Crystal	Symmetry	Functional	Result
double perovskite Ba₂YbOsO₆	-	r2SCAN meta-GGA	shortest Os–O distance 1.96 Å; shortest Yb–O distance 2.20 Å; shortest Ba–O distance 2.94 Å
Sr₅Bi₃O	I4/mcm, no. 140	r²SCAN+rVV10	shortest Sr–O distance 2.36 Å; shortest Sr–Bi distance 3.39 Å
CsCoOsP₂	I4̄m2, no. 119	r2SCAN meta-GGA	shortest Co–P distance 2.27 Å; shortest Os–P distance 2.27 Å; shortest Cs–P distance 3.64 Å
Ca3GeSi2O9	P-1	r2SCAN meta-GGA	shortest Si–O distance 1.60 Å; shortest Ge–O distance 1.70 Å; shortest Ca–O distance 2.28 Å
Y4CoSb	P21/m	r2SCAN meta-GGA	shortest Y–Co distance 2.66 Å; shortest Y–Sb distance 3.11 Å
YPd5Au2	Pbam	r2SCAN meta-GGA	shortest Pd–Au distance 2.77 Å; Pd–Pd nearest-neighbor distance 2.84 Å; shortest Y–Pd distance 2.84 Å
LaIn₂AlS₆	C2/c, no. 15	r²SCAN+rVV10	shortest Al–S distance 2.22 Å; shortest In–S distance 2.43 Å; shortest La–S distance 2.89 Å
RaFe₂Se₃	Pm, no. 6	r²SCAN+rVV10	shortest Fe–Se distance 2.39 Å; shortest Ra–Se distance 3.44 Å